Computed values

compound & symmetry & case & functional & remark & surface energy per unit area [J m-2] \\
\hline
YIrPtSi2 (100) surface & P4/nmm & 4.1-Å-thick slab & PET-MAD-S 1.6 (machine-learned potential) & - & 1.79 \\
Tb2Fe2CSi2 (010) surface & C2/m & 5.8-Å-thick slab & MACE-MPA-0 (machine-learned potential) & - & 1.87 \\
ThIrAl (10-10) surface & P-62m & 6.2-Å-thick slab & r2SCAN+D3(BJ) & - & 1.84 \\
CaZn2Sb2 (10-11) surface & P-3m1 & 10.2-Å-thick slab & PET-MAD-S 1.6 (machine-learned potential) & - & 0.42 \\
KCoCl3 (10-10) surface & P63/mmc & 17.7-Å-thick slab & DFT-PBEsol & - & 0.10 \\
Ir2NiO6 (100) surface & P42/mnm & 8.9-Å-thick slab & DFT-r2SCAN & doubtful & 1.93 \\
CaScPt2Ga2 (11-20) surface & P-3m1 & 6.6-Å-thick slab & DFT-r2SCAN & - & 1.42 \\
MgOsO4 (010) surface & Cmmm & 9.7-Å-thick slab & rev-vdW-DF2 & doubtful: it includes the strain energy of another functional's geometry & 0.89 \\